Simulation summary

HSE run on V6Fe4Mg3O24 (No. 2), (010) facet, O (out of FeO3) termination above FeO2 (out of FeO3) and V, from the bulk band edges finished: E_vac − E_CBM = 4.8 eV
HSE run on BaP2 (No. 14), (10-1) facet, Ba termination above Ba and P, from the bulk band edges finished: E_vac − E_CBM = 2.2 eV
r²SCAN run on huntite-type YSc3B4O12, (11-23) facet, O termination above 3 O, from the bulk band edges finished: E_vac − E_CBM = 2.0 eV
HSE run on CuZn2(AsO4)2 (P-1), (11-1) surface, ending in O over O and ZnO, from the bulk band edges finished: E_vac − E_CBM = 5.6 eV
HSE run on YIn(BO3)2 (R-3), (01-12) surface, ending in half a plane of O over half a plane of B2O2, half a plane of O and YIn, from the bulk band edges finished: E_vac − E_CBM = 2.9 eV
r²SCAN run on CuSeO4 (No. 11), (120) facet, O termination above O, from the bulk band edges finished: E_vac − E_CBM = 6.5 eV
r²SCAN run on IrNd2NaO6 (No. 14), (010) facet, O termination above O and Nd, from the bulk band edges (remark: 4f levels left out) finished: E_vac − E_CBM = 4.0 eV
HSE run on hexagonal diamond Si (P63/mmc), (0001) surface, ending in Si over Si, from the bulk band edges finished: E_vac − E_CBM = 3.9 eV [observed: Si (cubic, Fd-3m): electron affinity 4.05 eV]